First-principles data

r2SCAN+rVV10 shifted to the HSE06 gap run on C9H27Si3Sn [#155] finished: onset of direct absorption at 1 per μm = 4.83 eV, calculated onset above band gap = 0.19 eV, onset of direct absorption at 10 per μm = 5.08 eV, direct absorption at 589 nm = 0.00 per μm, efficiency of an ideal solar cell 0.5 μm thick by direct absorption = 0.0 %
r2SCAN+rVV10 shifted to the HSE06 gap run on C10H12AgN7O3 [#2] finished: onset of direct absorption at 1 per μm = 3.82 eV, calculated onset above band gap = 0.03 eV, onset of direct absorption at 10 per μm = 4.45 eV, direct absorption at 589 nm = 0.00 per μm, efficiency of an ideal solar cell 0.5 μm thick by direct absorption = 0.2 %
r2SCAN+rVV10 shifted to the HSE06 gap run on C4H4N4O8 [#2] finished: onset of direct absorption at 1 per μm = 5.32 eV, calculated onset above band gap = 0.05 eV, onset of direct absorption at 10 per μm = 5.54 eV, direct absorption at 589 nm = 0.00 per μm, efficiency of an ideal solar cell 0.5 μm thick by direct absorption = 0.0 %
r2SCAN shifted to the HSE06 gap with spin–orbit coupling run on Bi4Ti3O12 [Aea2] finished: onset of direct absorption at 1 per μm = 4.11 eV, calculated onset above band gap = 0.42 eV, onset of direct absorption at 10 per μm = 4.38 eV, direct absorption at 589 nm = 0.00 per μm, efficiency of an ideal solar cell 0.5 μm thick by direct absorption = 0.0 %
r2SCAN shifted to the HSE06 gap run on zinc hydroxyfluoride [#62] finished: onset of direct absorption at 1 per μm = 5.25 eV, calculated onset above band gap = 0.43 eV, onset of direct absorption at 10 per μm = 7.23 eV, direct absorption at 589 nm = 0.00 per μm, efficiency of an ideal solar cell 0.5 μm thick by direct absorption = 0.0 %
r2SCAN shifted to the HSE06 gap run on ClCs2F3Pd [#38] finished: onset of direct absorption at 1 per μm = 4.32 eV, calculated onset above band gap = 0.42 eV, onset of direct absorption at 10 per μm = 5.84 eV, direct absorption at 589 nm = 0.00 per μm, efficiency of an ideal solar cell 0.5 μm thick by direct absorption = 0.0 %
r2SCAN shifted to the HSE06 gap run on BaBiO(AsO4) [P-1] finished: onset of direct absorption at 1 per μm = 4.95 eV, calculated onset above band gap = 0.20 eV, onset of direct absorption at 10 per μm = 5.19 eV, direct absorption at 589 nm = 0.00 per μm, efficiency of an ideal solar cell 0.5 μm thick by direct absorption = 0.0 %
r2SCAN shifted to the HSE06 gap run on ClF2Nd [#63] (remark: 4f levels left out) finished: onset of direct absorption at 1 per μm = 7.08 eV, calculated onset above band gap = 0.47 eV, onset of direct absorption at 10 per μm = 7.54 eV, direct absorption at 589 nm = 0.00 per μm, efficiency of an ideal solar cell 0.5 μm thick by direct absorption = 0.0 %
r2SCAN shifted to the HSE06 gap run on alpha-yttrium pyrosilicate [#2] finished: onset of direct absorption at 1 per μm = 6.87 eV, calculated onset above band gap = 0.33 eV, onset of direct absorption at 10 per μm = 7.62 eV, direct absorption at 589 nm = 0.00 per μm, efficiency of an ideal solar cell 0.5 μm thick by direct absorption = 0.0 %
r2SCAN+rVV10 shifted to the HSE06 gap run on zirconium selenite [#164] finished: onset of direct absorption at 1 per μm = 5.57 eV, calculated onset above band gap = 0.16 eV, onset of direct absorption at 10 per μm = 5.84 eV, direct absorption at 589 nm = 0.00 per μm, efficiency of an ideal solar cell 0.5 μm thick by direct absorption = 0.0 %
r2SCAN+rVV10 shifted to the HSE06 gap run on CaCl4CuRb [#11] finished: onset of direct absorption at 1 per μm = 4.86 eV, calculated onset above band gap = 0.42 eV, onset of direct absorption at 10 per μm = 5.82 eV, direct absorption at 589 nm = 0.00 per μm, efficiency of an ideal solar cell 0.5 μm thick by direct absorption = 0.0 %
r2SCAN shifted to the HSE06 gap run on F4GaLi [#65] finished: onset of direct absorption at 1 per μm = 8.48 eV, calculated onset above band gap = 0.32 eV, onset of direct absorption at 10 per μm = 8.93 eV, direct absorption at 589 nm = 0.00 per μm, efficiency of an ideal solar cell 0.5 μm thick by direct absorption = 0.0 %
r2SCAN+rVV10 shifted to the HSE06 gap run on Br4H4InN [#88] finished: onset of direct absorption at 1 per μm = 4.05 eV, calculated onset above band gap = 0.03 eV, onset of direct absorption at 10 per μm = 4.54 eV, direct absorption at 589 nm = 0.00 per μm, efficiency of an ideal solar cell 0.5 μm thick by direct absorption = 0.0 %
r2SCAN shifted to the HSE06 gap run on NbAsO4 [P-1] finished: onset of direct absorption at 1 per μm = 3.52 eV, calculated onset above band gap = 0.13 eV, onset of direct absorption at 10 per μm = 3.81 eV, direct absorption at 589 nm = 0.00 per μm, efficiency of an ideal solar cell 0.5 μm thick by direct absorption = 1.2 %
r2SCAN+rVV10 shifted to the HSE06 gap run on At4CaLi2 [#12] finished: onset of direct absorption at 1 per μm = 3.69 eV, calculated onset above band gap = 0.12 eV, onset of direct absorption at 10 per μm = 4.45 eV, direct absorption at 589 nm = 0.00 per μm, efficiency of an ideal solar cell 0.5 μm thick by direct absorption = 0.7 %
r2SCAN+rVV10 shifted to the HSE06 gap run on C16H19NO2 [P21] finished: onset of direct absorption at 1 per μm = 4.96 eV, calculated onset above band gap = 0.04 eV, onset of direct absorption at 10 per μm = 5.86 eV, direct absorption at 589 nm = 0.00 per μm, efficiency of an ideal solar cell 0.5 μm thick by direct absorption = 0.0 %
r2SCAN+rVV10 shifted to the HSE06 gap run on ordered Rb0.5Li0.5BeBr3 [#148] finished: onset of direct absorption at 1 per μm = 6.09 eV, calculated onset above band gap = 0.05 eV, onset of direct absorption at 10 per μm = 6.63 eV, direct absorption at 589 nm = 0.00 per μm, efficiency of an ideal solar cell 0.5 μm thick by direct absorption = 0.0 %
r2SCAN+U+rVV10 shifted to the HSE06 gap run on K2V3Br8 [C2/m] finished: onset of direct absorption at 1 per μm = 4.24 eV, calculated onset above band gap = 0.21 eV, onset of direct absorption at 10 per μm = 5.77 eV, direct absorption at 589 nm = 0.00 per μm, efficiency of an ideal solar cell 0.5 μm thick by direct absorption = 0.0 %
r2SCAN shifted to the HSE06 gap run on Rb3BeF5 [I4/mcm] finished: onset of direct absorption at 1 per μm = 8.39 eV, calculated onset above band gap = 0.19 eV, onset of direct absorption at 10 per μm = 10.10 eV, direct absorption at 589 nm = 0.00 per μm, efficiency of an ideal solar cell 0.5 μm thick by direct absorption = 0.0 %
r2SCAN shifted to the HSE06 gap run on AgBa2O4Sc [#123] finished: onset of direct absorption at 1 per μm = 3.42 eV, calculated onset above band gap = 0.25 eV, onset of direct absorption at 10 per μm = 4.01 eV, direct absorption at 589 nm = 0.00 per μm, efficiency of an ideal solar cell 0.5 μm thick by direct absorption = 1.5 %
r2SCAN shifted to the HSE06 gap run on O11P2W2 [#58] finished: onset of direct absorption at 1 per μm = 3.92 eV, calculated onset above band gap = 0.05 eV, onset of direct absorption at 10 per μm = 4.48 eV, direct absorption at 589 nm = 0.00 per μm, efficiency of an ideal solar cell 0.5 μm thick by direct absorption = 0.1 %
r2SCAN+U shifted to the HSE06 gap run on NiO5Ti2 [#15] finished: onset of direct absorption at 1 per μm = 3.90 eV, calculated onset above band gap = 0.16 eV, onset of direct absorption at 10 per μm = 4.21 eV, direct absorption at 589 nm = 0.00 per μm, efficiency of an ideal solar cell 0.5 μm thick by direct absorption = 0.1 %
r2SCAN shifted to the HSE06 gap run on Cr2Cs3HO8 [#15] finished: onset of direct absorption at 1 per μm = 4.47 eV, calculated onset above band gap = 0.03 eV, onset of direct absorption at 10 per μm = 4.52 eV, direct absorption at 589 nm = 0.00 per μm, efficiency of an ideal solar cell 0.5 μm thick by direct absorption = 0.0 %
r2SCAN shifted to the HSE06 gap run on K4P2S6·4H2O [#14] finished: onset of direct absorption at 1 per μm = 4.33 eV, calculated onset above band gap = 0.28 eV, onset of direct absorption at 10 per μm = 4.66 eV, direct absorption at 589 nm = 0.00 per μm, efficiency of an ideal solar cell 0.5 μm thick by direct absorption = 0.0 %
r2SCAN+U shifted to the HSE06 gap run on BaF5Mo [#19] finished: onset of direct absorption at 1 per μm = 4.91 eV, calculated onset above band gap = 0.89 eV, onset of direct absorption at 10 per μm = 7.84 eV, direct absorption at 589 nm = 0.00 per μm, efficiency of an ideal solar cell 0.5 μm thick by direct absorption = 0.0 %
r2SCAN shifted to the HSE06 gap run on CeLi2O6Te [#148] finished: onset of direct absorption at 1 per μm = 3.75 eV, calculated onset above band gap = 0.15 eV, onset of direct absorption at 10 per μm = 4.02 eV, direct absorption at 589 nm = 0.00 per μm, efficiency of an ideal solar cell 0.5 μm thick by direct absorption = 0.4 %
r2SCAN+U shifted to the HSE06 gap run on AcCoAsO6 [C2] finished: onset of direct absorption at 1 per μm = 3.07 eV, calculated onset above band gap = 0.04 eV, onset of direct absorption at 10 per μm = 3.56 eV, direct absorption at 589 nm = 0.00 per μm, efficiency of an ideal solar cell 0.5 μm thick by direct absorption = 3.7 %
r2SCAN shifted to the HSE06 gap run on BaO [P63/mmc] finished: onset of direct absorption at 1 per μm = 3.74 eV, calculated onset above band gap = 0.07 eV, onset of direct absorption at 10 per μm = 4.63 eV, direct absorption at 589 nm = 0.00 per μm, efficiency of an ideal solar cell 0.5 μm thick by direct absorption = 0.4 %
r2SCAN+rVV10 shifted to the HSE06 gap run on CrH8N2O4 [#12] finished: onset of direct absorption at 1 per μm = 4.54 eV, calculated onset above band gap = 0.18 eV, onset of direct absorption at 10 per μm = 4.59 eV, direct absorption at 589 nm = 0.00 per μm, efficiency of an ideal solar cell 0.5 μm thick by direct absorption = 0.0 %
r2SCAN shifted to the HSE06 gap run on caesium chromate [#62] finished: onset of direct absorption at 1 per μm = 4.68 eV, calculated onset above band gap = 0.02 eV, onset of direct absorption at 10 per μm = 4.71 eV, direct absorption at 589 nm = 0.00 per μm, efficiency of an ideal solar cell 0.5 μm thick by direct absorption = 0.0 %
r2SCAN shifted to the HSE06 gap run on AlBaNpO6 [#149] finished: onset of direct absorption at 1 per μm = 3.01 eV, calculated onset above band gap = 0.14 eV, onset of direct absorption at 10 per μm = 3.86 eV, direct absorption at 589 nm = 0.00 per μm, efficiency of an ideal solar cell 0.5 μm thick by direct absorption = 3.5 %
r2SCAN+rVV10 shifted to the HSE06 gap run on C13H22N2O [#2] finished: onset of direct absorption at 1 per μm = 6.10 eV, calculated onset above band gap = 0.04 eV, onset of direct absorption at 10 per μm = 6.90 eV, direct absorption at 589 nm = 0.00 per μm, efficiency of an ideal solar cell 0.5 μm thick by direct absorption = 0.0 %